First-principles data

formula & symmetry & theory & plasma frequency [eV] & rms band velocity at the Fermi level [×10⁵ m/s] & bulk resistivity × electron mean free path [×10⁻¹⁶ Ω m²] & ωp,min [eV] & maximum plasma frequency [eV] & ρλ along the most favorable axis [×10⁻¹⁶ Ω m²] \\
\hline
Y2Ag3GeTe6 & C2/m & r²SCAN+rVV10 & 2.14 & 3.74 & 45.0 & 1.19 & 2.51 & 33.8 \\